crystal, symmetry, case, method, result
TaTi3S6, "R-3, #148", -, DFT-r2SCAN, theoretical bandgap energy 0.0 eV
InSiSe, "R-3m, #166", -, DFT-r2SCAN, B0 25 GPa
chalcopyrite SnBeAs2, -, temperature: 300, Boltzmann equation in r²SCAN+rVV10, "Tr(κL)/3 at room temperature from DFT (r2SCAN) and the Boltzmann transport equation 25.09 W/mK; worst-direction phonon thermal conductivity kph at room temperature (Boltzmann transport, r2SCAN) 22.75 W/mK; max/min LTC anisotropy at room temperature (DFT-r2SCAN + BTE) 1.15; mean phonon Γ/ω at room temperature (r2SCAN BTE) 0.28 %; fraction of the phonon thermal conductivity carried by interband tunneling at room temperature (r2SCAN BTE) 0.45 %"
indium tribromide, "P-3, #147", -, DFT-HSE06, theoretical direct gap Eg^dir 3.17 eV
CoFeB2, "Pmmn, #59", -, DFT-r2SCAN, theoretical bandgap energy 0.0 eV
LuBO3, Cmcm, -, r²SCAN+rVV10, theoretical direct gap Eg^dir 5.95 eV
Zn3Mg5Se16, "R-3, #148", -, r²SCAN+rVV10, B0 62 GPa
FeMn3S4, "P-3m1, #164", -, DFT-r2SCAN, crystal density 4.39 g/cc; cohesive energy 4.19 eV/atom